β-silicon nitride, Ta substituting for Si (TaSi), net spin 1 μB at charge 0 and 0 μB at charge -1; r2SCAN meta-GGA (remark: the spin is unsure; a lower electronic state was found; from an extrapolated curve; such barriers missed their lab check, and real ones can be far lower); classical barrier for hole capture at charge state -1 (configuration-coordinate diagram): 1.23 eV
α-quartz silica, C substituting for O (CO), net spin 2 μB at charge 0 and 1 μB at charge -1; HISS (remark: from an extrapolated curve; such barriers missed their lab check, and real ones can be far lower); classical barrier for electron capture at charge state 0 (configuration-coordinate diagram): 0.56 eV
alpha-Al2O3 (R-3c), Os on Al's site, net spin 1 μB at charge -4 and 2 μB at charge -5, in a metastable form at charge -4; HSE06 hybrid DFT (remark: one charge is never the lowest (negative U); the same atoms are lower as another defect; a lower electronic state was found; an unsure charge correction; such barriers missed their lab check, and real ones can be far lower); classical barrier for electron capture at charge state -4 (configuration-coordinate diagram): 0.04 eV; Marcus electron-capture barrier, q = -4: 0.02 eV
monoclinic HfO2 (P21/c), Mn on Hf's site, net spin 3 μB at charge 0 and 4 μB at charge -1; r2SCAN meta-GGA (remark: from an extrapolated curve; such barriers missed their lab check, and real ones can be far lower); classical barrier for electron capture at charge state 0 (configuration-coordinate diagram): 0.60 eV
IGZO (No. 10), W substituting for Ga (WGa), with its cations ordered, net spin 0 μB at charge +3 and 1 μB at charge +2; DD-r²SCAN (remark: from an extrapolated curve; such barriers missed their lab check, and real ones can be far lower); classical barrier for electron capture at charge state +3 (configuration-coordinate diagram): 0.02 eV
4H-SiC (P63mc), F on C's site, on the quasi-cubic site of C, net spin 1 μB at charge +2 and 0 μB at charge +1; r2SCAN meta-GGA (remark: one charge is never the lowest (negative U); such barriers missed their lab check, and real ones can be far lower); classical barrier for hole capture at charge state +1 (configuration-coordinate diagram): 0.02 eV; nonradiative hole capture barrier in the Marcus approximation, charge state +1 before capture: 0.00 eV
monoclinic gallium oxide, oxygen divacancy (VO–VO), on the O site with 3 Ga neighbours at a mean 1.87 Å and the O site with 3 Ga neighbours at a mean 1.87 Å, net spin 1 μB at charge +1 and 0 μB at charge 0, in a metastable form at charge +1; HSE06 hybrid DFT (remark: one charge is never the lowest (negative U); the carrier changes its orbital on the way; the host also self-traps holes; from an extrapolated curve; such barriers missed their lab check, and real ones can be far lower); classical barrier for hole capture at charge state 0 (configuration-coordinate diagram): 0.11 eV
gallium nitride, Sc–vacancy complex (ScGa–VGa), net spin 2 μB at charge -1 and 1 μB at charge -2; HSE06 hybrid DFT (remark: the carrier changes its orbital on the way; from an extrapolated curve; such barriers missed their lab check, and real ones can be far lower); classical barrier for hole capture at charge state -2 (configuration-coordinate diagram): 0.87 eV
silicon, H interstitial (H(i)), net spin 1 μB at charge 0 and 0 μB at charge -1, in a metastable form at charge 0; HISS (remark: one charge is never the lowest (negative U); such barriers missed their lab check, and real ones can be far lower); classical barrier for electron capture at charge state 0 (configuration-coordinate diagram): 0.58 eV; Marcus electron-capture barrier, q = 0: 0.47 eV
ordered Hf0.5Zr0.5O2 (No. 7), Cu substituting for Hf (CuHf), net spin 4 μB at charge +1 and 3 μB at charge 0; HSE06 hybrid DFT (remark: one charge is never the lowest (negative U); the same atoms are lower as another defect; the spin is unsure; the host also self-traps holes; from an extrapolated curve; such barriers missed their lab check, and real ones can be far lower); classical barrier for hole capture at charge state 0 (configuration-coordinate diagram): 0.05 eV; nonradiative hole capture barrier in the Marcus approximation, charge state 0 before capture: 0.05 eV
baddeleyite (zirconia), Ca substituting for Zr (CaZr), net spin 1 μB at charge -1 and 0 μB at charge -2; HSE06 hybrid DFT (remark: one charge is never the lowest (negative U); the carrier changes its orbital on the way; the host also self-traps holes; from an extrapolated curve; such barriers missed their lab check, and real ones can be far lower); classical barrier for hole capture at charge state -2 (configuration-coordinate diagram): 0.02 eV; nonradiative hole capture barrier in the Marcus approximation, charge state -2 before capture: 0.03 eV
germanium, Re on a lattice site (ReGe), net spin 1 μB at charge 0 and 0 μB at charge -1; DD-r²SCAN (remark: such barriers missed their lab check, and real ones can be far lower); classical barrier for electron capture at charge state 0 (configuration-coordinate diagram): 1.56 eV; Marcus electron-capture barrier, q = 0: 1.84 eV; nonradiative hole capture barrier in the Marcus approximation, charge state -1 before capture: 0.00 eV